formula & symmetry & case & theory & result & measured \\
\hline
Th$_2$Fe$_{17}$ & R-3m & - & r²SCAN & net magnetic moment 2.12 μB/atom & saturation moment per atom = 1.57 μB (Th2Zn17 type, 0 K) \\
ordered InGa$_{0.5}$Al$_{0.5}$O$_3$ & P-6m2 & (11-20) in-plane biaxial strain of -1.5% & PBE & mean electron effective mass 0.23 m_e & - \\
ordered Hf$_{0.5}$Zr$_{0.5}$SnO$_4$ & C2/m & - & PBE & formation energy -2.56 eV/atom & - \\
WMoO6 & P21 & - & PBE & hole mass (harmonic mean over directions) 1.664 m_e & - \\
2H-SnS2 & P-3m1 & -2% uniaxial strain along [11-20] & HSE06@PBE & calculated band gap 2.04 eV & unstrained SnS2 (hexagonal, P-3m1): band gap = 2.3 eV \\
Nb$_4$VSe$_8$ & P6$_3$/mmc & - & PBEsol & density of states within about 0.4 eV of the Fermi level 0.408 states/eV per atom; spin polarisation near the Fermi level 29.96 %; largest spin moment on one atom 1.540 μB & - \\
V$_2$W$_5$N$_7$ & Amm2 & +3% shear deformation between [010] and [001] & r²SCAN & density of states within about 0.4 eV of the Fermi level 0.492 states/eV per atom & - \\
TiSi$_3$O$_8$ & C2 & - & PBE & density 2.066 g/cm³; mean distance to the nearest neighbour 1.653 Å; lattice constant a 7.383 Å; lattice constant b 7.628 Å; lattice constant c 7.424 Å; β of the conventional cell 90.02 ° & - \\